Q: What does HSE06-D3(BJ)//r2SCAN+rVV10 give for the reaction O-W(NtBu)2(NMe2)* + O3 → O-W(NtBu)2(NMeCH2-OOOH)* (oxidant's insertion; following O-H* + W(NtBu)2(NMe2)2 → O-W(NtBu)2(NMe2)* + HNMe2; the grafted W is bonded to one O of the surface) on α-cristobalite SiO2(101) with 4.9 single silanols per nm² (1.63 nm² cell) (remark: not checked against measurements; an electron probably moves on adsorption; the surface has already gained unpaired spins)?
A: The adsorption energy before reaction (negative if bound) is -0.57 eV.

Task: estimate the RPBE//r2SCAN+rVV10 result for the etch step (*Si)(*SiH)2SiBr + Br(g) → (*SiH)2SiBr2 + *Si• (Br• breaking the Si-Si back bond) on Si(110):H with one H per top Si (lateral cell area of 1.25 nm²) (remark: not checked against measurements; without the halogen atom's spin-orbit coupling).
Answer: adsorption energy before reaction (negative if bound) -0.28 eV and reaction energy (from the separated reactants to the product) -0.70 eV

Task: estimate the RPBE//r2SCAN+rVV10 result for the reaction NH2* + H2O2 → OOH* + NH3 (surface group's replacement) on amorphous Si3N4 with 4.3 NH2 and 4.3 NH per nm² (1.16 nm² cell) (remark: not checked against measurements; one patch of a glass that a learned potential made).
Answer: adsorption energy before reaction (negative if bound) -0.30 eV and reaction energy (from the separated reactants to the separated products, at the best site found) -0.60 eV

Q: What does r2SCAN+rVV10 give for the reaction SnCl2(g) → SnCl2* (addition to dangling bonds; the Sn atom bridges the two sites) at the two atoms of one dimer (bare Ge and bare Ge) on Ge(001)-(2×1):Cl surface, apart from the reacting sites (2.56 nm² slab cell) (remark: not checked against measurements; one of the step's bonds has already formed)?
A: The adsorption energy before reaction (negative if bound) is -0.91 eV.